crystal & system & functional & remark & isotropic hyperfine coupling constant of ¹⁷⁷Hf [MHz] & ¹⁷⁷Hf dipolar HFC A_dip (A∥ = A_iso + 2A_dip) [MHz] \\
\hline
ferroelectric orthorhombic hafnium oxide & vacancy–Si complex (VO–SiHf), charge +1, spin 1/2, on the O site with 4 Hf at a mean 2.18 Å, about C1 symmetry, nucleus: Hf with 6 O at 2.03 to 2.23 Å, 3.48 Å from the atom with the most spin & DFT-HSE06 & hardly checked against measurements for such a metal; the electron may be partly the host's own; the orbital term is left out, and may be large; the isotropic part lacks core polarization & 105 & 11.4 \\